Formula & System & Theory & Remark & Mean ICOHP per Br–In bond, added Br with 1 In neighbours [eV] & Mean ICOBI per Br–In bond, added Br with 1 In neighbours \\
\hline
Br-adsorbed InP(110) (θ = 4.1 Br/nm², initially adsorbate-free surface) & 1.47 nm² supercell & r²SCAN+rVV10 & a rebuilt layer, which a real surface needn't reach; from a provisional projection & -4.82 & 0.80 \\